Calculated properties

1. GaZnMo4C2 in No. 187: r2SCAN density of states within about 0.2 eV of the Fermi energy 0.480 states/eV per atom
2. Cu2TiZrSi4 in No. 99: r2SCAN density of states within about 0.2 eV of the Fermi energy 0.423 states/eV per atom